First-principles data

the aqueous cleavage of the Si-N bond of Si(NH2)2(OH)-NHSiH3 (a cluster model of silicon nitride) by HF, 3 further explicit waters, etchant at 1 mol/L, associative path by ωB97M-V/SMD//B3LYP-D4 (remark: this method missed its lab check) -> Gibbs free energy of TS4 (Si–F bond formation) relative to the separated reactants at 25 °C -11.9 kJ mol⁻¹, free energy ΔG of the fourth reaction intermediate referenced to infinitely separated reactants (adduct, 25 °C) -65.8 kJ mol⁻¹, relative free energy ΔG of the adduct IM5 at 25 °C (separated reactants taken as zero) -18.7 kJ mol⁻¹, Gibbs energy of the sixth transition state relative to the separated reactants (H transfer, 25 °C) -13.5 kJ/mol, free-energy change for forming the sixth intermediate (adduct) from the separated reactants at 25 °C -14.4 kJ mol⁻¹, ΔG(separated reactants → product complex) at 25 °C -90.8 kJ mol⁻¹
nickel monoaluminide (space group Pm-3m), dissolved Pt, rich conditions defined by equilibrium with the elemental solids or by vacancy formation energies falling to zero, other intermetallic or compound phases disregarded by optB86b-vdW on r2SCAN geometries (remark: the same calculation in r2SCAN missed its lab check; this route is in doubt) -> Q (V_Al mechanism, equilibrium, Ni-rich, from the most stable site) 2.59 eV, equilibrium activation energy for diffusion by the Al vacancy mechanism, relative to its most stable site (Al-rich limit) 5.62 eV
amorphous InGaZnO4 of low density (4.75 g/cm³), O atom (bonded to 1 In, 1 Ga and 1 Zn at 1.82 to 2.13 Å), defect-free, quenched sample 7 by HSE06 on r2SCAN geometries (remark: such values missed their lab check; a learned potential made the glass) -> NQCC C_Q for ¹⁷O 5.35 MHz
a-SiO<sub>2</sub> with a surface OH coverage of 4.1 per nm², reaction [C8H10O2Si]H* + RuO4 → [C8H10O2Si]ORuO2(OH)* at a full inhibitor layer of trimethoxy(phenyl)silane (bound by SiPh(OMe)3 + H* → SiC8H11O2* + CH4O; 2.1 per nm²), less one molecule per cell,, cell footprint 1.45 nm², gas pressure set to 10 Pa by transition-state theory on HSE06-D3(BJ)//r2SCAN+rVV10 (remark: not checked against measurements; a lower path may exist; its electronic state is in doubt; one patch of a glass that a learned potential made; the reference layer relaxed to a lower form; the slab has a lower form; with estimated vibrations) -> log10 of the net turnover frequency in s⁻¹ at 150 °C, neglecting competing reactions -5.1, log10 of the net turnover frequency in s⁻¹ at 250 °C, neglecting competing reactions -4.1, log10 of the net turnover frequency in s⁻¹ at 350 °C, neglecting competing reactions -3.3
antipolar Pbca ZrO<sub>2</sub> (100) slab in vacuum (12 cation layers), orientation given in the axes of a 10.1 × 5.3 × 5.1 Å cell, both faces clean by r2SCAN+rVV10 (remark: not checked against measurements) -> surface energy σ (mean of both faces) 2.12 J m⁻², ΔE vs. bulk monoclinic (P21/c) 315.8 meV per cation, energy of the parent bulk crystal relative to the bulk monoclinic (P21/c) phase 21.0 meV per cation, magnitude of the vacuum-level step across the film 0.01 eV
amorphous HfO2 with 6.7 OH per nm², reaction O-H* + HfCp(NMe2)3 → O-Hf(C5H5)(NMe2)2* + HNMe2 (HfCp(NMe2)3 = (cyclopentadienyl)tris(dimethylamido)hafnium) at a full inhibitor layer of butanoic acid (bound by nPrCOOH + OH* → C4H7O2* + H2O; 5.0 per nm²), less one molecule per cell,, 1.19 nm² cell by optB88-vdW//r2SCAN+rVV10 (remark: not checked against measurements; a surface atom is drawn up, over an unknown barrier; an unconfirmed saddle; one patch of a glass that a learned potential made) -> ΔE‡ relative to the separated reactants 0.61 eV, activation barrier relative to the adsorbed state 1.87 eV, transition-state energy difference between the inhibited and uninhibited surfaces (inhibited − uninhibited, each at its best site) 2.35 eV
pseudomorphic W on V(100) by r2SCAN+rVV10 -> biaxial coherency strain relative to the film's own unstrained body-centered cubic (100) plane (positive in tension) -5.9 %
surface reaction MoO(OH)I<sub>2</sub>* + H* ⟶ MoOI<sub>2</sub>* + H<sub>2</sub>O* on the Mo(111) slab by optB88-vdW//rev-vdW-DF2 (remark: the same calculation in rev-vdW-DF2 missed its lab check; the barrier may be far too high, as the path may not begin at the reactant's lowest pose; probably too high; only an estimate, as no saddle converged) -> E<sub>TS</sub> − E<sub>IS</sub>, with the reactants adsorbed separately as the initial state 2.53 eV
clean TiN(100), Mo atom (in ClMoO2; bonded to 2 O and Cl, and to N and Ti of the surface) of the adsorbed product of the step MoO2Cl2 → MoO2Cl* + Cl*, surface coverage 0.86 nm⁻² by r2SCAN on r2SCAN+rVV10 geometries (remark: the product may have lower forms) -> ground-state q<sub>Bader</sub>(Mo) 1.67 e, Bader charge on Mo in the core-hole state, including the charge of the hole 1.32 e, core-hole-induced increase in the adsorbate's Bader electron count (overestimates CT) 1.15
CuAl2 (space group I4/mcm), S on Cu's site by LAK + defect scattering theory (remark: not checked against measurements) -> orientationally averaged specific residual resistivity (dilute limit) 11.9 μΩ cm per at.%
a-Al<sub>2</sub>O<sub>3</sub> with a surface OH coverage of 7.2 per nm², bis(ethylbenzene)molybdenum adsorbed on a full inhibitor layer of (dimethylamino)trimethylsilane (bound by SiMe3(NMe2) + H* → SiC3H9* + C2H7N; 2.7 per nm²), less one molecule per cell,, cell footprint 1.11 nm², gas pressure set to 10 Pa by transition-state theory on r2SCAN+rVV10 (remark: not checked against measurements; crowded by its periodic images; one patch of a glass that a learned potential made; the slab has a lower form; with estimated vibrations) -> log₁₀ of the equilibrium fractional surface coverage of the undissociated molecule at 250 °C, reactions excluded -6.2
gas-phase dissociative ionization e⁻ + MoCl3(PMe3)2 → MoCl3(PMe3)⁺ + PMe3 + 2 e⁻ by B2GP-PLYP-D3(BJ)//ωB97X-D3(BJ) (remark: not checked against measurements) -> thermodynamic threshold (T = 0 K) 8.06 eV
wurtzite Al<sub>0.67</sub>Sc<sub>0.33</sub>N(0001) capacitor with short-circuited Al(111) electrodes, 8 cation planes thick, ordered alloy with zigzag chains of the rarer cation, fcc Al strained to fit the film, abrupt single-domain model, with 1 N added for each outermost cation at its top interface, polarized toward the top interface by r2SCAN+rVV10 (remark: not checked against measurements; an electrode reconstructed; an electrode reconstructed in the reference capacitor; includes any change in the interface's reconstruction) -> formation energy with respect to the stoichiometric interface and N<sub>2</sub> at 0 K, without corrections -2.53 eV per N added
pseudomorphic Ni on Ir(111), 1 monolayer by r2SCAN+rVV10 -> Φ 4.68 eV, min. distance, first deposited layer to substrate iridium atoms 2.56 Å, average Bader charge of the first-layer atoms 0.12 e, magnitude of the topmost atomic layer's Hirshfeld magnetic moment per atom (spin only) 0.99 μB, top-layer d-band center, ε<sub>d</sub> − E<sub>F</sub> -1.77 eV
wurtzite AlN with Sc on 16.7% of the cation sites, (0001) film at -3% biaxial strain, one quasi-random Al40Sc8N48 cell, lowest unconstrained path found for polarization reversal in 48 formula units by HSE06 on r2SCAN+rVV10 geometries (remark: not checked against measurements) -> ferroelectric switching barrier 80.0 meV per formula unit
Cu<sub>2</sub>O(100) slab with 5.6 bridge-bonded OH per nm² (native Cu oxide model), tetrakis(tert-butoxo)hafnium adsorbed, cell footprint 1.43 nm², gas pressure set to 10 Pa by transition-state theory on HSE06-D3(BJ)//r2SCAN+rVV10 (remark: not checked against measurements; crowded by its periodic images; includes a rearrangement of the surface) -> log₁₀ of the equilibrium fractional surface coverage of the undissociated molecule at 250 °C, reactions excluded -5.6
layered hexagonal phase of GaN with an yttrium cation fraction of 16.7%, constrained to stay flat, film constrained in plane to the (0001) net of the wurtzite phase, equibiaxial strain 0%, alloy modeled by one Ga<sub>40</sub>Y<sub>8</sub>N<sub>48</sub> SQS by HSE06 on r2SCAN+rVV10 geometries (remark: not checked against measurements) -> VBM relative to the wurtzite film's VBM (anion-aligned) 0.39 eV, conduction band minimum relative to that of the wurtzite film, aligned at the anions 0.10 eV
AlN(10-10), with one NH2 on each top Al and one H on each top N, band of the rock of NH2 bonded to Al (mixed with the Al-N stretch of NH2 bonded to Al; motion of the slab's own bonds; 7 modes per cell) at the reacting site before the step N-H* + HfCl4 → N-HfCl3* + HCl, 0.9 nm² cell by r2SCAN+rVV10 -> participation of the named motion in the band 61 %
pair of neutral Al and S atoms in vacuum, lowest-lying state found, central collision (b = 0), energy in the centre-of-mass frame by scalar-relativistic LDA (remark: not checked against measurements) -> classical turning point at 1000 eV 0.402 Å, classical turning point at 3000 eV 0.2433 Å
a-InGaZnO (In:Ga:Zn = 2:3:1), O atom (bonded to 1 In and 2 Ga; 3.72 Å from the defect) at an O vacancy holding one H (charge +1; as H on metal; the missing O was bonded to 1 In and 2 Ga; nearest metals Ga at 1.8 Å, In at 2.2 Å, Ga at 2.9 Å, Ga at 3.4 Å and Ga at 3.6 Å) by r²SCAN (remark: such values missed their lab check; a learned potential made the glass; includes a lasting rearrangement of the glass) -> NQCC C_Q for ¹⁷O 4.87 MHz, electric field gradient asymmetry parameter 0.43
O-precovered Ru(0001) (0.25 ML, hcp sites, 2×2), Cl atom (bonded to Si; one of 2 alike) of intact adsorbed Si(nPr)Cl3, surface coverage 0.99 nm⁻² by r2SCAN ΔSCF on r2SCAN+rVV10 geometries (remark: its lab check passed, but had no case like this; at best metastable, as a reacted form is lower; the hole is probably overscreened in this small cell; a charge-transfer final state, so the main line may lie higher) -> Cl 2p3/2 BE (vs. E<sub>F</sub>, one-point calibration to experiment) 200.42 eV
gaseous Ir(thf), name: (tetrahydrofuran)iridium by ωB97M-V//ωB97X-D3(BJ) (remark: not checked against measurements; a ground state's spin is unsure) -> EA_ad (anion is a loosely bound fragment complex) 1.21 eV
anatase TiO2 with 1 S for O in 8 formula units, stress-free by r2SCAN+rVV10 (remark: this method missed its lab check; these methods wrongly put other TiO2 phases below rutile) -> energy relative to rutile -2.3 meV per formula unit
bare Cu(111), reaction Ru(dmbd)(CO)3 → Ru(dmbd)(CO)2* + CO* (Ru(dmbd)(CO)3 = tricarbonyl(2,3-dimethylbutadiene)ruthenium) at a full inhibitor layer of 3-hexyne (bound by hexyne → C6H9* + ½ H2; 2.7 per nm²), less one molecule per cell,, 1.48 nm² cell, gas at 10 Pa by transition-state theory on optB88-vdW//r2SCAN+rVV10 (remark: not checked against measurements; from a constrained structure, not a true saddle; the inhibitors move aside, over an unknown barrier; the top may be a constrained point on the way into the layer; with estimated vibrations) -> Arrhenius activation energy of the reaction from the adsorbed state at 250 °C 1.32 eV, log10 of the forward rate constant from the adsorbed state (s⁻¹) at 250 °C -0.6, common logarithm of the rate coefficient for the reverse process (per second) at 250 °C 8.1, log10 of the forward turnover frequency in s⁻¹ at 250 °C, neglecting the reverse reaction -6.2